{"compound": "the gas-phase dissociation TiF3(NMe2) → TiF2(NMe2) + F", "method": "B2GP-PLYP-D3(BJ)//ωB97X-D3(BJ)", "remark": "not checked against measurements", "bond dissociation energy at 0 K [eV]": 5.90}
{"compound": "the gas-phase dissociation TiF3Cl → TiF3 + Cl", "method": "CCSD(T)//ωB97X-D3(BJ)", "remark": "not checked against measurements; some of this molecule's thresholds have a large triples correction", "bond dissociation energy at 0 K [eV]": 4.07}
{"compound": "gas-phase dissociation MgH(vinyl) → Mg(vinyl) + H", "method": "r2SCAN-D4//ωB97X-D3(BJ)", "remark": "not checked against measurements", "bond dissociation energy at 0 K [eV]": 2.84}
{"compound": "gas-phase dissociation NsBu2 → CH3CHNCH(CH3)CH2CH3 + C2H5", "system": "parent molecule: di-sec-butylaminyl radical", "method": "CCSD(T)//ωB97X-D3(BJ)", "remark": "not checked against measurements", "bond dissociation energy at 0 K [eV]": 0.75}
{"compound": "gas-phase dissociation AlMe2(iPr) → AlMe(iPr) + CH3", "method": "B2GP-PLYP-D3(BJ)//ωB97X-D3(BJ)", "remark": "not checked against measurements", "bond dissociation energy at 0 K [eV]": 3.44}
{"compound": "gas-phase dissociation TaCl4(NMe2) → TaCl4 + NMe2", "method": "ωB97M-V//ωB97X-D3(BJ)", "remark": "not checked against measurements", "bond dissociation energy at 0 K [eV]": 3.14}
{"compound": "the gas-phase dissociation ClO2 → ClO + O", "method": "CCSD(T)//ωB97X-D3(BJ)", "remark": "not checked against measurements", "bond dissociation energy at 0 K [eV]": 2.42}
{"compound": "removal of one bromine atom from an isolated RhBr4 molecule to leave RhBr3", "method": "PBE0-D3(BJ)//ωB97X-D3(BJ)", "remark": "not checked against measurements; a ground state's spin is unsure", "bond dissociation energy at 0 K [eV]": 1.79}
{"compound": "removal of one sulfur atom from an isolated WS2 molecule to leave WS", "method": "B2GP-PLYP-D3(BJ)//ωB97X-D3(BJ)", "remark": "not checked against measurements; a ground state's spin is unsure; spin-contaminated", "bond dissociation energy at 0 K [eV]": 5.36}
{"compound": "removal of one bromine atom from an isolated MoBr2 molecule to leave MoBr", "method": "ωB97M-V//ωB97X-D3(BJ)", "remark": "not checked against measurements", "bond dissociation energy at 0 K [eV]": 3.22}
{"compound": "bond scission in a free PtBr(CO) molecule to form PtBr and CO", "method": "ωB97M-V//ωB97X-D3(BJ)", "remark": "not checked against measurements", "bond dissociation energy at 0 K [eV]": 2.37}
{"compound": "the gas-phase dissociation CoCl2(NCMe) → CoCl2 + MeCN", "system": "NCMe: acetonitrile", "method": "ωB97M-V//ωB97X-D3(BJ)", "remark": "not checked against measurements", "bond dissociation energy at 0 K [eV]": 0.85}
{"compound": "gas-phase dissociation EtOH → CH3CHOH + H", "system": "parent molecule: ethanol", "method": "CCSD(T)//ωB97X-D3(BJ)", "remark": "not checked against measurements", "bond dissociation energy at 0 K [eV]": 4.02}
{"compound": "gas-phase dissociation AcOEt → OAc + C2H5", "system": "parent molecule: ethyl acetate", "method": "CCSD(T)//ωB97X-D3(BJ)", "remark": "not checked against measurements", "bond dissociation energy at 0 K [eV]": 3.82}
{"compound": "gas-phase dissociation AlMe2(tBu) → AlMe2 + tBu", "method": "B2GP-PLYP-D3(BJ)//ωB97X-D3(BJ)", "remark": "not checked against measurements", "bond dissociation energy at 0 K [eV]": 2.91}
{"compound": "gas-phase dissociation AlMe2(vinyl) → AlMe2 + C2H3", "method": "ωB97M-V//ωB97X-D3(BJ)", "remark": "not checked against measurements", "bond dissociation energy at 0 K [eV]": 4.01}
{"compound": "gas-phase dissociation SiH2(NEtMe) → SiH2 + NEtMe", "method": "PBE0-D3(BJ)//ωB97X-D3(BJ)", "remark": "not checked against measurements", "bond dissociation energy at 0 K [eV]": 3.04}
{"compound": "the gas-phase dissociation SiHMe(OEt) → SiH(OEt) + CH3", "method": "r2SCAN-D4//ωB97X-D3(BJ)", "remark": "not checked against measurements", "bond dissociation energy at 0 K [eV]": 2.36}
{"compound": "gas-phase dissociation TiCl4(PMe3) → TiCl4 + PMe3", "method": "ωB97M-V//ωB97X-D3(BJ)", "remark": "not checked against measurements", "bond dissociation energy at 0 K [eV]": 0.82}
{"compound": "gas-phase dissociation CF3COMe → CF3 + CH3CO", "system": "parent molecule: 1,1,1-trifluoroacetone", "method": "PBE0-D3(BJ)//ωB97X-D3(BJ)", "remark": "not checked against measurements", "bond dissociation energy at 0 K [eV]": 3.44}
{"compound": "removal of one chlorine atom from an isolated LaHCl2 molecule to leave LaHCl", "method": "PBE0-D3(BJ)//ωB97X-D3(BJ)", "remark": "not checked against measurements", "bond dissociation energy at 0 K [eV]": 5.25}
{"compound": "bond scission in a free GaH2(OH) molecule to form GaH2 and OH", "method": "r2SCAN-D4//ωB97X-D3(BJ)", "remark": "not checked against measurements", "bond dissociation energy at 0 K [eV]": 4.47}
{"compound": "gas-phase dissociation SeH(OtBu) → Se(OtBu) + H", "method": "PBE0-D3(BJ)//ωB97X-D3(BJ)", "remark": "not checked against measurements", "bond dissociation energy at 0 K [eV]": 2.84}
{"compound": "removal of one chlorine atom from an isolated MoO2FCl molecule to leave MoO2F", "method": "B2GP-PLYP-D3(BJ)//ωB97X-D3(BJ)", "remark": "not checked against measurements", "bond dissociation energy at 0 K [eV]": 4.39}